Computed values

Formula	Symmetry	Method	Average distance from Ag to its 3 nearest neighbors [Å]
Ag2CO3	P21/m	PBEsol	2.263